Simulation summary

α-cristobalite SiO2(101) with 4.9 single silanols per nm², band of the bend of OH bonded to Zr (mixed with the torsion of OH bonded to Si; one mode per cell) at the reacting site after the step Zr-O-H* + HfCl4 → Zr-O-HfCl3* + HCl (earlier: ZrCl4 binds at O-H and loses Cl as HCl, then H2O replaces the grafted group's Cl with OH, releasing HCl (three times)), 1.6 nm² cell by r2SCAN+rVV10 (remark: such values missed their lab check in r2SCAN+rVV10; the product may have lower forms) => vibrational frequency in the harmonic approximation 466 1/cm, harmonic vibrational frequency upon H-to-D isotopic substitution 363 1/cm